Crystal & Space group & System & Theory & Re(ñ) of the film at 633 nm & Extinction coefficient κ of the film at a wavelength of 633 nm \\
\hline
triclinic TiGe$_4$O$_{10}$ & P$\bar{1}$, #2 & gap: own, wavelength: 633, pitch: 285, height: 316 & r²SCAN, with independent particles & 2.21 & 0.00 \\